Zr₃O₅(O₂) [P2₁/c, no. 14]
functional: r2SCAN+rVV10
magnetic moment: 0.0 μB/atom

BaTiO [P2]
functional: r2SCAN meta-GGA
remark: the magnetic order is undecided
magnetic moment: 0.0 μB/atom

AgCu₂AsS₄ [I4̄2m, no. 121]
functional: HSE06 hybrid DFT
magnetic moment: 0.0 μB/atom

Zr2SnSb3 [P-4m2]
functional: r2SCAN meta-GGA
magnetic moment: 0.0 μB/atom

Sr4TaP [P4/nmm]
functional: r2SCAN meta-GGA
magnetic moment: 0.0 μB/atom

NiAu4S3 [C2]
functional: r2SCAN+rVV10
magnetic moment: 0.0 μB/atom

AgCuRhTiO₄ [Cm, no. 8]
functional: r2SCAN+U
magnetic moment: 0.0 μB/atom

CuFe₂O₂F₄ [P4₂/mnm, no. 136]
functional: r2SCAN+U+rVV10
magnetic moment: 0.0 μB/atom